First-principles data

- Sb_Ti in C49-TiSi2(021) (Si termination, site depth 4.5 Å), b the longest axis and a the shortest: r2SCAN+rVV10 on rescaled rev-vdW-DF2 geometries (remark: the same calculation in rev-vdW-DF2 missed its lab check on pure metals; the real surface would probably be partly covered by its own adatoms; metastable, as a structure with a displaced host atom lies over 1 eV lower) substitution energy of Sb for Ti (Sb referenced to gas-phase SbH3 minus 3/2 H2, Ti to solid Ti) 4.68 eV